Simulation summary

rev-vdW-DF2 gives the reaction Rh(MeCp)(chd)* → Rh(MeCp)* + chd* on Rh(211) precovered with 11.2 H per nm² (1.78 nm² cell, chd: 1,3-cyclohexadiene) (remark: this method missed its lab check on clean surfaces' barriers; DFT didn't follow the whole path; an earlier saddle may be higher; the clean surface's value is doubtful; it binds differently on the clean surface) an ETS(covered) − ETS(clean), both relative to the gas phase of 1.54 eV. r²SCAN+rVV10//rev-vdW-DF2 predicts that the reaction Ir(EtCp)(chd)* + H* → Ir(chd)* + EtCpH* on Ir(211) precovered with 5.5 H per nm² (1.82 nm² cell, EtCpH: 1-ethylcyclopentadiene, chd: 1,3-cyclohexadiene) (remark: the same calculation in rev-vdW-DF2 missed its lab check on clean surfaces' barriers; the clean surface's cell may differ in width; the clean surface's value is doubtful) has an ETS(covered) − ETS(clean), both relative to the gas phase of 1.37 eV. RPBE//rev-vdW-DF2 predicts that the reaction Ru(hfac)2(CO)2* → Ru(CF3C(O)CC(CF3)O)(hfac)(CO)2* + H* on Ru(0001) precovered with 3.8 NH per nm² (1.59 nm² cell, hfac: hexafluoroacetylacetonate) has an ETS(covered) − ETS(clean), both relative to the gas phase of 0.69 eV. RPBE//rev-vdW-DF2 gives the reaction MoO2(acac)2* → MoO2(CH3C(O)CC(CH3)O)(acac)* + H* on Mo(110) precovered with 1.1 acac per nm² (1.75 nm² cell, acac: acetylacetonate) (remark: the barrier may be far too high, as the path may not begin at the reactant's lowest pose; the search may have missed a lower arrangement of the layer; the clean surface's value is doubtful) an ETS(covered) − ETS(clean), both relative to the gas phase of 0.38 eV. r²SCAN+rVV10//rev-vdW-DF2 gives the splitting of H2* into 2 H* on Si-terminated tetragonal MoSi2(112) with Cl precoverage of 8.1 per nm² (1.24 nm² cell) (remark: the same calculation in rev-vdW-DF2 missed its lab check on clean surfaces' barriers; the layer has a lower arrangement that the search missed; the surface itself rearranges; counts from the reactant's rearranged layer; may include a further rebuilding of the surface; DFT didn't follow the whole path; it binds differently on the clean surface) an ETS(covered) − ETS(clean), both relative to the gas phase of 0.03 eV. rev-vdW-DF2 predicts that the dissociation of adsorbed SiH2I2 into adsorbed SiHI2 and H on the F-covered, Si-terminated TaSi2(10-12) surface (15.7 F nm⁻²) (1.53 nm² cell) (remark: this method missed its lab check on clean surfaces' barriers; the layer has a lower arrangement that the search missed; the surface itself rearranges; the layer rearranges into a lower form than its reference; the search may have missed a lower arrangement of the layer; may include a further rebuilding of the surface; it binds differently on the clean surface; the clean surface's value is doubtful) has an ETS(covered) − ETS(clean), both relative to the gas phase of 1.81 eV.